According to HSE06 hybrid DFT, HP-CsB5O8 has a calculated Eg (direct) of 7.90 eV and a calculated band gap in the presence of spin-orbit coupling of 7.90 eV.
According to HSE06 hybrid DFT, Bi5Al3Cl12 [R-3c] has a calculated Eg (direct) of 2.47 eV, a calculated band gap in the presence of spin-orbit coupling of 1.98 eV and a calculated minimum direct band gap with spin-orbit coupling of 1.98 eV.
According to HSE06 hybrid DFT, MgMnVP2O8F2 [P1] has a calculated Eg (direct) of 2.18 eV.
At the HSE06 hybrid DFT level, Mn7H4P6O24 [P-1] shows a calculated Eg (direct) of 5.04 eV.